First-principles data

Task: estimate the r2SCAN+rVV10 result for CeAuBr6 [No. 12].
Answer: average Bader charge of Ce 2.02 e, average Bader charge of Au 0.45 e and average Bader charge of Br -0.41 e